PET-OMat-S (machine-learned potential) gives Mn3Co4 (R-3m) (-1% biaxial strain in the (0001) plane) a strain energy of 3.658 meV/atom and a mean in-plane stress σ_∥ (positive = tensile) of -6.114 GPa.
PBEsol gives KRbAu2O4 (potassium rubidium gold oxide) (Amm2) (biaxially strained by -3% in the (001) plane) a strain energy of 11.14 meV/atom and a mean in-plane stress σ_∥ (positive = tensile) of -2.727 GPa.
Stillinger-Weber (force field) predicts that ordered ZnS0.5Se0.5 (Cm) (under +3.6% shear between [001] and [010]) has a strain energy of 3.385 meV/atom and a shear stress of 1.399 GPa.
PBE+D3(BJ) gives beta-gallium monosulfide (P63/mmc) (biaxially strained by +4.5% in the (0001) plane) a strain energy of 31.88 meV/atom and a mean in-plane stress σ_∥ (positive = tensile) of 5.032 GPa.
PBEsol gives Ti3GeO8 (P3m1) (-1% biaxial strain in the (11-20) plane) a strain energy of 1.513 meV/atom and a mean in-plane stress σ_∥ (positive = tensile) of -0.922 GPa.
PET-OMAD-S (machine-learned potential) gives ordered Ga0.75Al0.25As (Pmm2) (biaxially strained by +2% in the (100) plane) a strain energy of 7.593 meV/atom and a mean in-plane stress σ_∥ (positive = tensile) of 2.599 GPa.
MACE-MPA-0 (machine-learned potential) predicts that Sn2PbSi (Pmm2) (-0.75% biaxial strain in the (001) plane) has a strain energy of 0.389 meV/atom and a mean in-plane stress σ_∥ (positive = tensile) of -0.258 GPa.
PBE predicts that Ba6GeN2Te (P-6m2) (biaxially strained by -0.5% in the (0001) plane) has a strain energy of 0.372 meV/atom and a mean in-plane stress σ_∥ (positive = tensile) of -0.321 GPa.
revPBE predicts that the Pt-Ni-Al compound PtNi3Al4 (P4/mmm) (biaxially strained by +0.8% in the (001) plane) (remark: doubtful: it includes the strain energy of another functional's geometry) has a strain energy of -0.221 meV/atom.
PET-MAD-S 1.6 (machine-learned potential) predicts that IrCoNiSi6 (iridium cobalt nickel silicide) (I4mm) (biaxially strained by +3% in the (001) plane) has a strain energy of 11.15 meV/atom and a mean in-plane stress σ_∥ (positive = tensile) of 4.319 GPa.
PBE predicts that strontium titanium oxide (P4mm) (biaxially strained by +0.8% in the (001) plane) (remark: doubtful: it includes the strain energy of another functional's geometry) has a strain energy of -2.782 meV/atom.
PET-MAD-S 1.6 (machine-learned potential) gives ordered Hf0.5Ti0.5B (Pmc21) (+2% uniaxial strain parallel to [100]) a strain energy of 5.778 meV/atom and a σ (uniaxial, tension positive) of 7.796 GPa.